Simulation summary

the gas-phase dissociative electron attachment e⁻ + ZrHCl2 → ZrCl2 + H⁻ | CCSD(T)//ωB97X-D3(BJ) (remark: not checked against measurements) | thermodynamic threshold (T = 0 K) 2.39 eV
gas-phase dissociative ionization e⁻ + GaMe3(CO) → GaMe2(CO) + CH3⁺ + 2 e⁻ | ωB97M-V//ωB97X-D3(BJ) (remark: not checked against measurements) | thermodynamic threshold (T = 0 K) 12.80 eV
gas-phase ion-pair formation e⁻ + AuCl(CNMe) → AuCl⁻ + CNMe⁺ + e⁻, CNMe: methyl isocyanide | PBE0-D3(BJ)//ωB97X-D3(BJ) (remark: not checked against measurements) | thermodynamic threshold (T = 0 K) 12.01 eV
gas-phase dissociative electron attachment e⁻ + SiEt2Cl2 → SiEt2Cl + Cl⁻ | r2SCAN-D4//ωB97X-D3(BJ) (remark: not checked against measurements) | thermodynamic threshold (T = 0 K) 1.27 eV
Cl atom elimination from ZnCl(OSiH3) upon gas-phase electron capture to leave the Zn(OSiH3)⁻ anion | r2SCAN-D4//ωB97X-D3(BJ) (remark: not checked against measurements) | thermodynamic threshold (T = 0 K) 2.37 eV
gas-phase dissociative ionization e⁻ + HfH(iPr)3 → HfH(iPr)2⁺ (rearranged) + iPr + 2 e⁻ | ωB97M-V//ωB97X-D3(BJ) (remark: not checked against measurements) | thermodynamic threshold (T = 0 K) 8.52 eV
gas-phase dissociative electron attachment e⁻ + InMe2(iBu) → InMe(iBu) + CH3⁻ | B2GP-PLYP-D3(BJ)//ωB97X-D3(BJ) (remark: not checked against measurements) | thermodynamic threshold (T = 0 K) 2.69 eV
O atom elimination from RhOCl upon gas-phase electron capture to leave the RhCl⁻ anion | r2SCAN-D4//ωB97X-D3(BJ) (remark: not checked against measurements) | thermodynamic threshold (T = 0 K) 2.67 eV
the gas-phase dissociative electron attachment e⁻ + PH2(NEtMe) → PH(NEtMe)⁻ + H | PBE0-D3(BJ)//ωB97X-D3(BJ) (remark: not checked against measurements) | thermodynamic threshold (T = 0 K) 2.34 eV
gas-phase dissociative electron attachment e⁻ + SnMe2(NH2) → SnMe(NH2)⁻ + CH3 | CCSD(T)//ωB97X-D3(BJ) (remark: not checked against measurements) | thermodynamic threshold (T = 0 K) 0.83 eV
I atom elimination from GeCl2I2 upon gas-phase electron capture to leave the GeCl2I⁻ anion | B2GP-PLYP-D3(BJ)//ωB97X-D3(BJ) (remark: not checked against measurements) | thermodynamic threshold (T = 0 K) -1.30 eV
Ir(CO)⁻ + PH3⁺ ion-pair channel of gas-phase Ir(CO)(PH3) under electron impact | B2GP-PLYP-D3(BJ)//ωB97X-D3(BJ) (remark: not checked against measurements; includes a large, rough spin-orbit shift) | thermodynamic threshold (T = 0 K) 10.10 eV
gas-phase dissociative ionization e⁻ + RhCp(CO)(PH3) → Rh(CO)(PH3)⁺ + Cp + 2 e⁻ | ωB97M-V//ωB97X-D3(BJ) (remark: not checked against measurements; a ground state's spin is unsure) | thermodynamic threshold (T = 0 K) 10.48 eV
the gas-phase dissociative ionization e⁻ + NiClBr → NiCl + Br⁺ + 2 e⁻ | CCSD(T)//ωB97X-D3(BJ) (remark: not checked against measurements) | thermodynamic threshold (T = 0 K) 15.02 eV
Cl atom elimination from RuCl2(CO)3 upon gas-phase electron capture to leave the RuCl(CO)3⁻ anion | ωB97M-V//ωB97X-D3(BJ) (remark: not checked against measurements) | thermodynamic threshold (T = 0 K) 0.33 eV
ion-pair production in the gas phase (e + MoH(CO)5 → Mo(CO)5⁺ + H⁻ + e) | PBE0-D3(BJ)//ωB97X-D3(BJ) (remark: not checked against measurements) | thermodynamic threshold (T = 0 K) 9.21 eV
the gas-phase ion-pair formation e⁻ + Si(NMe2)4 → Si(NMe2)3⁺ + NMe2⁻ + e⁻ | r2SCAN-D4//ωB97X-D3(BJ) (remark: not checked against measurements) | thermodynamic threshold (T = 0 K) 8.42 eV
gas-phase dissociative ionization e⁻ + MoCl2(OMe) → MoCl(OMe)⁺ + Cl + 2 e⁻ | B2GP-PLYP-D3(BJ)//ωB97X-D3(BJ) (remark: not checked against measurements) | thermodynamic threshold (T = 0 K) 11.54 eV
the gas-phase dissociative ionization e⁻ + AlMe(O2CH) → AlMe⁺ + O2CH + 2 e⁻ | B2GP-PLYP-D3(BJ)//ωB97X-D3(BJ) (remark: not checked against measurements) | thermodynamic threshold (T = 0 K) 12.03 eV
the gas-phase dissociative electron attachment e⁻ + TiCl4(NH3) → TiCl3(NH3) + Cl⁻ | r2SCAN-D4//ωB97X-D3(BJ) (remark: not checked against measurements) | thermodynamic threshold (T = 0 K) 0.07 eV
gas-phase ion-pair formation e⁻ + C6H5F → Ph⁺ + F⁻ + e⁻, parent molecule: fluorobenzene | CCSD(T)//ωB97X-D3(BJ) (remark: not checked against measurements) | thermodynamic threshold (T = 0 K) 10.30 eV
the gas-phase dissociative ionization e⁻ + GaH(NH3) → GaH⁺ + NH3 + 2 e⁻ | ωB97M-V//ωB97X-D3(BJ) (remark: not checked against measurements) | thermodynamic threshold (T = 0 K) 8.82 eV
fragmentation of a free NiH molecule into atomic nickel and the H⁻ anion upon electron capture | CCSD(T)//ωB97X-D3(BJ) (remark: not checked against measurements) | thermodynamic threshold (T = 0 K) 2.16 eV
gas-phase ion-pair process e⁻ + GeH3(NH2) → GeH3⁺ + NH2⁻ + e⁻ | PBE0-D3(BJ)//ωB97X-D3(BJ) (remark: not checked against measurements) | thermodynamic threshold (T = 0 K) 10.90 eV
electron ionization of gaseous C2H3Cl with neutral loss of CHCl to leave CH2⁺ and 2 free electrons, parent molecule: chloroethylene | PBE0-D3(BJ)//ωB97X-D3(BJ) (remark: a ground state's spin is unsure) | thermodynamic threshold (T = 0 K) 17.56 eV
reaction O3(g) + e⁻ → O2(g) + O⁻(g), parent molecule: ozone | ωB97M-V//ωB97X-D3(BJ) (remark: not checked against measurements; spin-contaminated) | thermodynamic threshold (T = 0 K) -0.78 eV
gas-phase DEA channel Co(CO)2 + e⁻ → Co(CO)⁻ + CO | B2GP-PLYP-D3(BJ)//ωB97X-D3(BJ) (remark: not checked against measurements; the double hybrid and the other functionals disagree; spin-contaminated) | thermodynamic threshold (T = 0 K) 2.02 eV
O atom elimination from OCH2CF3 upon gas-phase electron capture to leave the CF3CH2⁻ anion, parent molecule: 2,2,2-trifluoroethoxyl radical | ωB97M-V//ωB97X-D3(BJ) (remark: not checked against measurements) | thermodynamic threshold (T = 0 K) 2.47 eV
the gas-phase dissociative electron attachment e⁻ + InMe → In⁻ + CH3 | r2SCAN-D4//ωB97X-D3(BJ) (remark: not checked against measurements; an atom's spin-orbit lowering may be too small) | thermodynamic threshold (T = 0 K) 1.57 eV
the gas-phase dissociative ionization e⁻ + Ir(C5Me5)(CO) → Ir(C5Me5) + CO⁺ + 2 e⁻ | PBE0-D3(BJ)//ωB97X-D3(BJ) (remark: not checked against measurements; a ground state's spin is unsure) | thermodynamic threshold (T = 0 K) 17.09 eV
gas-phase ion-pair formation e⁻ + SiH(NEt2) → SiH⁻ + NEt2⁺ (rearranged) + e⁻ | PBE0-D3(BJ)//ωB97X-D3(BJ) (remark: not checked against measurements) | thermodynamic threshold (T = 0 K) 7.71 eV
gas-phase DI channel e⁻ + SeCl3 → 2e⁻ + SeCl2⁺ + Cl | ωB97M-V//ωB97X-D3(BJ) (remark: not checked against measurements) | thermodynamic threshold (T = 0 K) 10.25 eV